Computed values

Calculations on CsRhSe2 (space group P-3m1) with SevenNet-0 (machine-learned potential) yield a K0 of 50 GPa.
Calculations on a neutral Ag vacancy defect (VAg) in Rb2AgAsS4 (space group P-1) (supercell size: 32 atoms, reference: pure elements) with PBEsol yield a formation energy of 1.1 eV.
Calculations on Ga7P2As5 (space group I-4m2) with r²SCAN+D3(BJ)-ATM yield a computed largest spacing between adjacent energy levels near the Fermi level of 1.378 eV and a computed HOMO-LUMO gap of 1.378 eV.
With r2SCAN, we obtain for a Ca2SnSe4(010) slab (space group Pbam) (thickness t = 11.7 Å) an ionization energy of 5.4 eV.
Calculations on a Ba3AuAg3(100) slab (space group C2/m) (thickness t = 11.2 Å) with optB88-vdW yield a work function of 2.6 eV.
With MS-B86bl, we obtain for a Sc2BiO2(101) slab (space group I4/mmm) (thickness t = 7.0 Å) (remark: doubtful: the k-mesh, or the interpolation on it, may be too coarse) a work function of 2.8 eV.
Calculations on PtNb2S4Se2 (space group C2/m) with LDA yield a density of states within about 0.4 eV of the Fermi energy of 0.183 states/eV per atom.
With HSE06, we obtain for an YScInAl(110) slab (space group F-43m) (thickness t = 10.0 Å) (remark: doubtful: it includes the strain energy of another functional's geometry) a surface formation energy of 1.0 J/m2.